Calculated properties

interstitial H near the interface of Al2O3 on cation-terminated In0.5Ga0.5As(001) (4.3 Å into the In0.5Ga0.5As from interface 1, the upper cation-terminated (001) face of In0.5Ga0.5As against Al2O3, bonded to 1 As at charge +1, bonded to 1 Ga at charge -1) was studied in r²SCAN (remark: one site in one model; shallow levels aren't counted; its depth differs with its charge), where its charge state stable throughout the band gap of In0.5Ga0.5As equals 1 e.